DFT results

With r2SCAN molecular dynamics, we obtain for the recoil ejection of Hf from the surface of reconstructed bare m-HfO2 (001) doped with S on O sites (2.8 nm⁻²) (surface-normal outward recoil, Hf with 4 Hf-O / 2 Hf-S bonds to the surface, 1.16 Å below the topmost atom, lateral cell 1.06 nm², 0 K) (remark: not checked against measurements) an outward translational energy of desorbed HfOS (estimated, 16.98 eV recoil) of 0.46 eV, an outward translational energy of desorbed HfOS (estimated, 19.61 eV recoil) of 2.62 eV and an outward translational energy of desorbed HfOS (estimated, 30.97 eV recoil) of 11.93 eV.